First-principles data

DFT-PBEsol predicts that the band of the symmetric Si-C stretch of CH3 bonded to Si (one mode per cell) at the reacting site before the step O-H* + O-SiMe2(NMe2)* → (O)2SiMe2* + HNMe2 (earlier: SiMe2(NMe2)2 binds at O-H and loses NMe2 as HNMe2) on amorphous InGaZnO4 with 6.9 OH/nm² (supercell cross-section 1.2 nm²) (remark: one small patch, and a learned potential made the glass) has a mean length of the stretching bonds of 1.862 Å.
DFT-PBEsol gives the band of the symmetric C-H stretch of CH3 bonded to three Ru (one mode per cell) at the reacting site before the step Me* → CH2* + H* (earlier: Me is adsorbed alone) on uncovered (0001) face of ruthenium (supercell cross-section 1.0 nm²) a mean length of the stretching bonds of 1.134 Å.
r2SCAN+rVV10 gives the band of the symmetric N-H stretch of weakly hydrogen-bonded NH2 bonded to Si (5 modes per cell) at the reacting site after the step N-H* + MoF6 → N-MoF5* + HF on β-Si3N4(0001) surface terminated with 6.0 NH2 and 6.0 NH per nm² (supercell cross-section 1.5 nm²) (remark: other bonds also changed, which the equation doesn't show; the product may have lower forms) a mean length of the stretching bonds of 1.012 Å, a Cartesian force constant between the bond's two atoms (along the bond) of 41.8 eV/Å² and a hydrogen-bond length from H to F or N of 2.41 Å.
rev-vdW-DF2 gives the band of the symmetric Rh-F stretch of F bonded to three Rh (one mode per cell) at the reacting site before the step F* + H* → HF (earlier: HF dissociates at a bond to H) on uncovered (111) face of rhodium (supercell cross-section 1.0 nm²) a mean length of the stretching bonds of 2.243 Å.